DFT results

Calculations on the (001) surface plane of KICl2 [C2/c] (d_slab = 17.3 Å) with sX-LDA (remark: doubtful: it includes the strain energy of another functional's geometry) yield a surface energy of 0.08 J/m2.
Calculations on the (110) surface plane of HfZr2C3 [I4/mmm] (d_slab = 9.3 Å) with MS-PBEl (remark: doubtful: it includes the strain energy of another functional's geometry) yield a surface energy of 1.64 J/m2.
Calculations on the (100) surface plane of InGa4AsSb4 [Imm2] (d_slab = 8.7 Å) with LDA (remark: doubtful: it includes the strain energy of another functional's geometry) yield a surface energy of 0.66 J/m2.
Calculations on the (11-20) surface of TaNiSi [R-3m] (5.8 Å film) with r2SCAN+rVV10 yield a surface energy of 2.49 J/m2.
Calculations on the (110) surface of Y5Ag [P4/mmm] (5.0 Å film) with MS-PBEl (remark: doubtful: it includes the strain energy of another functional's geometry) yield a surface energy of 0.88 J/m2.
Calculations on the (110) surface plane of CaYAuGe [F-43m] (d_slab = 7.5 Å) with PET-OMAD-S (machine-learned potential) yield a surface energy of 0.81 J/m2.
Calculations on the (010) surface plane of YS2 [C2/m] (d_slab = 4.3 Å) with PBEsol yield a surface energy of 0.66 J/m2.
With r2SCAN, we obtain for the (10-10) surface plane of BaNiGa2 [R-3m] (d_slab = 7.2 Å) a surface energy of 0.98 J/m2.
With r2SCAN+SOC, we obtain for the (10-10) surface of Ca2Pd6As3 [P-62m] (6.3 Å film) (remark: doubtful: it includes the strain energy of another functional's geometry) a surface energy of 1.00 J/m2.
With PBEsol+D3(BJ), we obtain for the (110) surface plane of Cs2KInCl6 [Fm-3m] (d_slab = 15.4 Å) (remark: doubtful: it includes the strain energy of another functional's geometry) a surface energy of 0.28 J/m2.
With HSE06, we obtain for the (110) surface of YZrCo2 [P4/mmm] (6.8 Å film) (remark: doubtful: it includes the strain energy of another functional's geometry) a surface energy of 1.67 J/m2.
With LDA, we obtain for the (11-20) surface plane of CuZnOS [P3m1] (d_slab = 6.6 Å) a surface energy of 0.92 J/m2.